Computed values

- monoclinic Li2CoCrS4 in C2/m, monoclinic: r2SCAN meta-GGA magnetization M 0.0 μB/atom
- schneiderhöhnite (Fe4As5O13): r2SCAN+U magnetization M 0.2 μB/atom
- monoclinic EuPd2(SO4)4 in C2/m, monoclinic: r2SCAN meta-GGA magnetization M 0.2 μB/atom
- monoclinic Ba3Ce2UP6 in C2/m, monoclinic: r2SCAN+rVV10 magnetization M 0.0 μB/atom
- trigonal KMgUCl6 in P-31c, trigonal: r2SCAN+U magnetization M 0.3 μB/atom
- triclinic Mn4O7 in P-1, triclinic: r2SCAN+U magnetization M 1.3 μB/atom
- monoclinic PuNb2O8 in C2/m, monoclinic: r2SCAN meta-GGA magnetization M 0.2 μB/atom
- orthorhombic CsAmMo2O8 in Pccm, orthorhombic: r2SCAN meta-GGA magnetization M 0.0 μB/atom
- monoclinic RbGdBeF6 in P2_1/m, monoclinic: r2SCAN meta-GGA magnetization M 0.8 μB/atom
- NbVCo6 in R3m: r2SCAN meta-GGA magnetization M 0.5 μB/atom
- rhombohedral Gd2Ni7 in R-3m, rhombohedral: r2SCAN meta-GGA magnetization M 1.4 μB/atom [experimental value: Gd2Ni7 (phase not stated): saturation moment per atom 1.406 μB]
- tetragonal Mn2VF6 in P4_2/mnm, tetragonal: r2SCAN+U magnetization M 0.0 μB/atom
- monoclinic MgPu2O8 in C2/m, monoclinic: r2SCAN meta-GGA magnetization M 0.0 μB/atom
- monoclinic Cu5O4(PO4)2 in P2_1/c, monoclinic: r2SCAN meta-GGA magnetization M 0.1 μB/atom
- orthorhombic TiFeSi in Pnma, orthorhombic: r2SCAN meta-GGA magnetization M 0.7 μB/atom
- hexagonal VMnIr6 in P-6m2, hexagonal: r2SCAN meta-GGA magnetization M 0.0 μB/atom
- rhombohedral Rb4TlNp3Se8 in R-3m, rhombohedral: r2SCAN+rVV10 magnetization M 0.0 μB/atom
- orthorhombic FeRhIr4 in Pmmm, orthorhombic: r2SCAN meta-GGA magnetization M 0.4 μB/atom
- BaSc2Bi2 in I4/mmm: r2SCAN+rVV10 magnetization M 0.4 μB/atom
- KAg3VSe4 in P-43m: r2SCAN+rVV10 magnetization M 0.0 μB/atom
- Cs3CeCu2Cl9 in P-3m1: r2SCAN+rVV10 magnetization M 0.1 μB/atom
- monoclinic CuZrTe2 in P2_1/m, monoclinic: r2SCAN+rVV10 magnetization M 0.0 μB/atom
- Sc2ZrCo in P4/mmm: r2SCAN meta-GGA magnetization M 0.0 μB/atom
- trigonal Li2MnBr6 in P-31m, trigonal: r2SCAN+U+rVV10 magnetization M 0.3 μB/atom